HSE06 at r2SCAN's lattice predicts that a N substitutional on O neighboring an Y vacancy (NO–VY) in cubic Y2O3 (#206) (defect charge +2, C1 point symmetry) has an interatomic distance d_N–O from the defect N, averaged over 2 adjacent O atoms of 1.248 Å.